Computed values

When Hf5RuZn4 (space group P4/mmm) is calculated with PET-OMat-S (machine-learned potential), the C44 is 68.69 GPa and the Poisson's ratio (Voigt–Reuss–Hill average) is 0.334.